Formula	Space group	System	Theory	Mean outward shift of the defect site's first shell of neighbours [Å]	Largest shift of a host atom [Å]
trigonal TiMoN	P31m	neutral vacant N site (site 2 of 2), 27-site supercell	DFT-PBE	0.015	0.054